Crystal, Space group, Case, Theory, Density of states within about 0.4 eV of the Fermi level [states/eV per atom]
Mg4Rh2Ag3, "P-3m1, No. 164", -, HSEsol, 0.234
CoNi3Al4, "Pmmm, No. 47", "Cu dopant on a Co site, substitution level 1/4", SOGGA, 0.489